DFT results

formula, symmetry, case, theory, result
4H-carborundum, -, "Ni_Si center, 4H polytype, charge 0, spin 1, on the hexagonal site of Si, about Cs symmetry, nucleus: C with 3 Si at 1.86 Å and 1 Ni at 1.97 Å, 1.97 Å from the atom with the most spin", hybrid DFT (HSE06), isotropic HFCC for ¹³C 32.7 MHz; b(¹³C) (where A∥ = a + 2b) 10.3 MHz; atomic spin population (Voronoi partitioning) 0.224 electrons; l = 0 projected spin population in the atom's PAW sphere 0.012 electrons; net p-electron spin within the atom's projector augmented-wave sphere 0.110 electrons
C, Fd-3m, "vacancy of C, charge +1, spin 1/2, about C2v symmetry, nucleus: C with 3 C at 1.49 Å, 2.72 Å from the atom with the most spin, mean of 2 alike", DD-PBE0 on HSE06 geometries, isotropic HFCC for ¹³C -18.6 MHz; b(¹³C) (where A∥ = a + 2b) -9.94 MHz; atomic spin population (Voronoi partitioning) -0.095 electrons